Computed values

r2SCAN+D4 gives TaNbS4 in Pm a largest local moment of 0.47 Bohr magnetons, a saturation magnetisation μ_0M_s of 0.00 T and an energy of the lowest non-ferromagnetic order relative to the ferromagnetic state of -33 meV per magnetic atom.